Computed values

When strontium copper telluride (SrCu2Te2) (I4/mmm, tetragonal) is calculated with PBEsol0, the calculated minimum direct energy gap is 1.837 eV. We ran RS-DDH on BaTaNbO6 (Cm) (+1.5% uniaxial strain along [001], other dimensions held) and found that its calculated minimum direct energy gap is 6.194 eV.